DFT results

crystal  case  method  remark  result
InP (space group F-43m) doped with Si to 1.2×10²¹ cm⁻³ (6.25% substitution of In)  periodic array of neutral dopants, at the undoped r2SCAN+rVV10 lattice, no spin-orbit coupling  TASK on r²SCAN geometries  not checked against measurements  band velocity at EF normalised to the undoped value after correction for band folding by the dopant array 0.95; Bloch spectral weight of the unfolded band at the Fermi level EF 75 %; relative Si weight in the band's Fermi-surface states 7.8 %; host band weight on the substitution site before doping (at the Fermi surface) 3.3 %
heavily doped Ge (Fd-3m) with B substituting for 1.85% of the host atoms (8.1×10²⁰ cm⁻³)  periodic array of neutral dopants, at the undoped r2SCAN lattice, no spin-orbit coupling, conduction band edge taken at L  TASK on r²SCAN geometries  not checked against measurements  band velocity at EF normalised to the undoped value after correction for band folding by the dopant array 0.99; Bloch spectral weight of the unfolded band at the Fermi level EF 99 %; relative B weight in the band's Fermi-surface states 1.4 %; host band weight on the substitution site before doping (at the Fermi surface) 1.9 %
heavily Ga-doped 4H-SiC (P6_3mc) with 2.78% substitution on the Si sublattice (1.3×10²¹ cm⁻³)  periodic array of neutral dopants, site beside 4 C (hexagonal), at the undoped r2SCAN lattice, site symmetry 3m, no spin-orbit coupling  DFT-r2SCAN  not checked against measurements; another form is close in energy, and other methods may prefer it; the mass is rough, as the band is strongly mixed  band velocity at EF normalised to the undoped value after correction for band folding by the dopant array 0.93
Br-doped 2H-MoSe2 (P63/mmc) with 1.56% of Se sites substituted (5.0×10²⁰ cm⁻³)  bulk layered crystal, periodic array of neutral dopants, at the undoped r2SCAN+rVV10 lattice, no spin-orbit coupling  TASK on r²SCAN+rVV10 geometries  not checked against measurements; its carriers are neither clearly free nor bound  conduction band velocity renormalization v/v_undoped at the nominal Fermi level for one electron per dopant (corrected for Brillouin-zone folding) 0.95; unfolded conduction-band spectral weight at the Fermi level expected for one electron per dopant 77 %; Br character of the CB (at EF for 1 e⁻ per dopant) 1.3 %; percentage contribution of the replaced atom to the undoped conduction band, at the level it would fill to if each dopant gave one electron 0.4 %
4H-SiC (space group P6₃mc) with 1.56% of the C atoms replaced by Sn (7.6×10²⁰ cm⁻³)  periodic array of neutral dopants, site beside 4 Si (hexagonal), at the undoped r2SCAN lattice, site symmetry 3m, no spin-orbit coupling  LAK on r²SCAN geometries  not checked against measurements; another form is close in energy, and other methods may prefer it  conduction band velocity renormalization v/v_undoped at the nominal Fermi level for one electron per dopant (corrected for Brillouin-zone folding) 0.98; unfolded conduction-band spectral weight at the Fermi level expected for one electron per dopant 95 %; Sn character of the CB (at EF for 1 e⁻ per dopant) 2.9 %; percentage contribution of the replaced atom to the undoped conduction band, at the level it would fill to if each dopant gave one electron 0.3 %
In2O3 (Ia-3) with Si on 6.25% of the In sites (1.9×10²¹ cm⁻³)  periodic array of neutral dopants, site beside 6 O, at the undoped r2SCAN lattice, site symmetry -3, no spin-orbit coupling  DFT-r2SCAN  not checked against measurements; another form is close in energy, and other methods may prefer it  band velocity at EF normalised to the undoped value after correction for band folding by the dopant array 0.97; Bloch spectral weight of the unfolded band at the Fermi level EF 93 %; relative Si weight in the band's Fermi-surface states 1.1 %; host band weight on the substitution site before doping (at the Fermi surface) 3.5 %
2H-MoS2 (P63/mmc) with Re on 12.5% of the Mo sites (2.3×10²¹ cm⁻³)  bulk layered crystal, periodic array of neutral dopants, at the undoped r2SCAN+rVV10 lattice, no spin-orbit coupling  r²SCAN on r²SCAN+rVV10 geometries  not checked against measurements  band velocity at EF normalised to the undoped value after correction for band folding by the dopant array 1.1; Bloch spectral weight of the unfolded band at the Fermi level EF 83 %; relative Re weight in the band's Fermi-surface states 14 %; host band weight on the substitution site before doping (at the Fermi surface) 8.9 %
InP (space group F-43m) doped with Bi to 1.2×10²¹ cm⁻³ (6.25% substitution of P)  periodic array of neutral dopants, at the undoped r2SCAN+rVV10 lattice, no spin-orbit coupling  HSE06 on r²SCAN geometries  not checked against measurements  conduction band velocity renormalization v/v_undoped at the nominal Fermi level for one electron per dopant (corrected for Brillouin-zone folding) 1.02; unfolded conduction-band spectral weight at the Fermi level expected for one electron per dopant 88 %; Bi character of the CB (at EF for 1 e⁻ per dopant) 1.3 %; percentage contribution of the replaced atom to the undoped conduction band, at the level it would fill to if each dopant gave one electron 2.7 %
bulk ZnO (P63mc) in which gallium occupies 6.25% of the zinc positions (impurity density 2.6×10²¹ cm⁻³)  periodic array of neutral dopants, at the undoped r2SCAN lattice, no spin-orbit coupling  TASK on r²SCAN geometries  not checked against measurements  band velocity at EF normalised to the undoped value after correction for band folding by the dopant array 1.01; Bloch spectral weight of the unfolded band at the Fermi level EF 97 %; relative Ga weight in the band's Fermi-surface states 5.9 %; host band weight on the substitution site before doping (at the Fermi surface) 2.7 %
silicon-doped GaAs (F-43m) with a dopant concentration of 8.1×10²⁰ atoms/cm³ (3.7% of the arsenic replaced)  periodic array of neutral dopants, at the undoped r2SCAN lattice, no spin-orbit coupling  TASK on r²SCAN geometries  not checked against measurements  band velocity at EF normalised to the undoped value after correction for band folding by the dopant array 1; Bloch spectral weight of the unfolded band at the Fermi level EF 92 %; relative Si weight in the band's Fermi-surface states 5.4 %; host band weight on the substitution site before doping (at the Fermi surface) 2.7 %
cubic SiC (3C, F-43m) with 3.12% of the carbon atoms replaced by phosphorus (1.5×10²¹ cm⁻³)  periodic array of neutral dopants, at the undoped r2SCAN lattice, no spin-orbit coupling  DFT-r2SCAN  not checked against measurements  band velocity at EF normalised to the undoped value after correction for band folding by the dopant array 1; Bloch spectral weight of the unfolded band at the Fermi level EF 94 %; relative P weight in the band's Fermi-surface states 3.2 %; host band weight on the substitution site before doping (at the Fermi surface) 0.9 %
heavily doped Ge (Fd-3m) with Ga substituting for 1.85% of the host atoms (8.1×10²⁰ cm⁻³)  periodic array of neutral dopants, at the undoped r2SCAN lattice, no spin-orbit coupling, conduction band edge taken at L  DFT-r2SCAN  not checked against measurements  band velocity at EF normalised to the undoped value after correction for band folding by the dopant array 1; Bloch spectral weight of the unfolded band at the Fermi level EF 96 %; relative Ga weight in the band's Fermi-surface states 3.6 %; host band weight on the substitution site before doping (at the Fermi surface) 1.9 %